According to PBEsol, polar orthorhombic (Pca21) HfO<sub>2</sub> with Y on 6.25% of the cation sites and Mo on 3.12% of the cation sites (stress-free, one quasi-random Hf29Y2MoO64 cell) has a mean static permittivity (at fixed strain) of 23.7, a static permittivity along the long axis a (at fixed strain) of 20.9, a static permittivity along b (at fixed strain) of 26.4 and a static permittivity along the polar axis c (at fixed strain) of 23.9.
At the PBEsol level, rock-salt MgO with 2 Al for Mg and 2 Li for Mg in 16 formula units (lowest arrangement found, stress-free, space group P4/mmm, pseudocubic axes a ≤ b ≤ c, single domain at 0 K and fixed strain) (remark: the same calculation in r2SCAN+rVV10 missed its lab check; r2SCAN+rVV10 misses the rise in permittivity seen in real (Be,Mg)O films) shows a mean static permittivity of 13.5, a static permittivity along a of 17.1, a static permittivity along b of 11.7 and a static permittivity along c of 11.7.
At the r2SCAN level, polar orthorhombic HfO<sub>2</sub> (space group 29) with cation-site Nd at 6.25% and compensating O vacancies on 1.56% of the O sublattice ((001) film at 0% biaxial strain, one quasi-random Hf30Nd2O63 cell) (remark: not checked against measurements) shows a mean static permittivity (at fixed strain) of 22.3, a static permittivity normal to the film (at fixed strain) of 23.4, a mean optical permittivity of 4.67, a static permittivity along the long axis a (at fixed strain) of 19.8, a static permittivity along b (at fixed strain) of 23.8 and a static permittivity along the polar axis c (at fixed strain) of 23.4.
At the r2SCAN+rVV10 level, P21/c monoclinic HfO<sub>2</sub> with cation-site Y (3.12%) and anion-site H (1.56%) (stress-free, one quasi-random Hf31YO63H cell) shows a mean static permittivity (at fixed strain) of 17.1, a lowest principal static permittivity (at fixed strain) of 14.1, a middle principal static permittivity (at fixed strain) of 17.8 and a highest principal static permittivity (at fixed strain) of 19.3.